GaN, Re_Ga, charge +1, spin 1/2, about Cs symmetry, nucleus: Ga with 4 N at 1.93 to 1.98 Å, 3.28 Å from the atom with the most spin, mean of 2 alike by HSE (remark: the isotropic part lacks core polarization) -> smallest-magnitude principal value of the ⁶⁹Ga hyperfine tensor 51.0 MHz, intermediate-magnitude principal value of the ⁶⁹Ga hyperfine tensor 51.4 MHz, gallium-69 hyperfine parameter along the principal axis of strongest coupling 61.8 MHz